DFT results

Formula  Symmetry  System  Theory  Remark  Result  experiment
NiCu3  Pmmm  -  PBEsol  -  atomic volume 11.0 A^3/atom  -
LaPtBiO6  P312  -  QSGW  -  calculated bandgap energy 3.42 eV  -
ZnTlAsSe  R3m  -  PBEsol  -  atomic volume 26.5 A^3/atom  -
Ag2InGaS4  I-42m  -  PET-OMat-S (machine-learned potential)  -  heat of formation -0.47 eV atom⁻¹  -
SrMg2In  F-43m  -  rSCAN  -  atomic volume 27.1 A^3/atom  -
YScV2O8  I-4  -  r2SCAN  -  lowest zone-centre optic mode frequency (negative when imaginary) 161.8 cm⁻¹; average high-frequency dielectric constant 5.059; directionally averaged long-wavelength refractive index 2.249; optical birefringence (extraordinary minus ordinary) -0.127  -
epsilon-Au3In  -  at 9 GPa  HSE06  -  calculated bandgap energy 0.00 eV  -
1T-VSe2  -  +0.8% biaxial strain in the (0001) plane  LDA  without LO-TO splitting  highest Γ-point phonon frequency 356 cm⁻¹  -
HfTiCu  P4/mmm  -  PBEsol  doubtful: the average over energy may be far from the value at the Fermi level itself, and can even change the other way  average DOS within approximately ±0.2 eV of the Fermi level 0.571 states/eV per atom  -
MnAl  Pm-3m  -1% biaxial strain in the (111) plane  TPSS  -  average DOS within approximately ±0.2 eV of the Fermi level 0.683 states/eV per atom; average Fermi velocity 4.343 10⁵ m/s; degree of spin polarisation around E_F -32.63 %; maximum atom-resolved spin moment 2.952 μ_B  unstrained MnAl (τ, P4/mmm): ordered moment 1.94 μB (for Mn)
LaBr2  R3m  +2.4% biaxial strain in the (0001) plane  r²SCAN+D3(BJ)  -  lowest zone-centre optic mode frequency (negative when imaginary) 63.87 cm⁻¹  -
zinc-blende BeO  -  at 8 GPa  PBEsol  without LO-TO splitting  highest Γ-point phonon frequency 765 cm⁻¹  BeO (bromellite, P63mc) at ambient pressure: highest zone-centre phonon 1097 cm⁻¹ (Raman)
Cu2CdSiSe4  Pmn21  +2% uniaxial strain along [100]  HSE06  -  d_max from Si to its first coordination shell 2.298 Å; average lateral strain -0.643 %  -
Na4Au2PBi  Amm2  -  r2SCAN  -  hole eff. mass (directional harmonic avg.) 0.400 m_e  -
Hf2Zr2CN3  P-3m1  -  HSE06  -  atomic volume 12.0 A^3/atom  -
baddeleyite-type TaNO  -  +2% biaxial strain in the (001) plane  PET-MAD-S 1.6 (machine-learned potential)  -  ΔE vs. the undeformed cell 14.04 meV/atom; average in-plane stress (tensile positive) 10.27 GPa  -